First-principles data

Compound, Space group, Functional, CBM effective mass [mₑ]
CaSnCdO₃, "P4mm, #99", r²SCAN, 0.42